Q: What does HSE06 give for substitutional tin (Sn_In) with additional hydrogen near the a-HfO$_2$/a-In$_2$O$_3$ heterointerface (within non-crystalline In$_2$O$_3$, 3.0 Å from interface no. 1) (remark: one site in one model; not checked against measurements)?
A: The binding energy (positive if bound) relative to interstitial H 4.9 Å into the amorphous In2O3 (Fermi level at the CBM of amorphous In2O3) is -0.21 eV.